According to DFT (r2SCAN), F8Na2NpSr in I-4m2, No. 119 has a net moment of 0.25 μB/atom.
At the r2SCAN+U level, MnO4U in Cmmm, No. 65 shows a net moment of 0.83 μB/atom.
At the DFT (r2SCAN) level, GdMnNO in P4/nmm, No. 129 shows a net moment of 0.00 μB/atom.
At the DFT (r2SCAN) level, Ag2MnS3 in Cc shows a net moment of 0.50 μB/atom.
According to r2SCAN+U, NiAu2F8 in P21/c has a net moment of 0.00 μB/atom.
According to r2SCAN+rVV10, MnTe4Zn3 in P-43m, No. 215 has a net moment of 0.00 μB/atom.
At the r2SCAN+U level, CrCsF6Sr in Imma, No. 74 shows a net moment of 0.00 μB/atom.
At the DFT (r2SCAN) level, Ti5MoPt2 in I4/mmm shows a net moment of 0.00 μB/atom.